Mn3Al8CdSi (P1), close pair; HSE06 (remark: doubtful: the moment doesn't fit the electron count, so bands are partly filled on this k-mesh); calculated gap between filled and empty levels 0.000 eV; net spin moment of the cell 13.09 μB; largest spin moment on one atom 3.068 μB
As5 Ga4 In2 Sb1 (No. 5), neutral Ga vacancy defect (next to 3 As and 1 Sb), 24-site supercell; SOGGA; calculated gap between filled and empty levels 0.000 eV
In5Ga3P4As4 (R3m), neutral P vacancy (site 2 of 4), 48-atom cell; BEEF-vdW; calculated gap between filled and empty levels 0.000 eV
Co1 Cs2 F6 Na1 (No. 166), Sr at the Na position, on 1 of 4 sublattice sites; r²SCAN+rVV10; calculated gap between filled and empty levels 0.000 eV
In1 N1 (No. 216); MS-PBEl; calculated gap between filled and empty levels 0.000 eV
TaP (I41md), neutral Ta interstitial, 36-atom cell; LDA; calculated gap between filled and empty levels 0.000 eV
kesterite Cu₂ZnSnSe₄, Te at the Cu position (site 1 of 2), on 1 of 8 sublattice sites; HSE06 (remark: doubtful: a missing or small moment may come from starting with too little spin, or none); calculated gap between filled and empty levels 0.000 eV
Ge1 Si2 Sn3 (No. 8), neutral Sn vacancy defect (site 3 of 6), 36-site supercell; HSE06; calculated gap between filled and empty levels 0.000 eV
L12 Pd₃Sn, Al at the Pd position, on 1 of 24 sublattice sites; r²SCAN; calculated gap between filled and empty levels 0.000 eV
ε-In₂S₃, As at the S position, on 1 of 18 sublattice sites; SCAN+rVV10; calculated gap between filled and empty levels 0.126 eV
La1 N6 Y5 (No. 12), Sc at the La position, on 1 of 4 sublattice sites; PBEsol; calculated gap between filled and empty levels 0.119 eV
Al1 As1 In1 Sb1 (No. 156), neutral Al vacancy defect, 36-site supercell; LDA; calculated gap between filled and empty levels 0.000 eV